crystal	symmetry	case	theory	d_min(Ge–C) at peak stress (neighbor pairs of the unstrained lattice) [Å]	length of the longest original Ge–C bond at the stress maximum [Å]	shortest Ge–Ge bond length at peak stress among bonds present in the unstrained crystal [Å]	d_max(Ge–Ge) at peak stress over the neighbour pairs of the undeformed lattice [Å]
Ge	Fd-3m	ordered alloy with C on 1 of 16 Ge sites, neutral Ge15C cell of symmetry F-43m, in tension along [111], other stresses relaxed	r2SCAN	2.03	3.31	2.43	2.72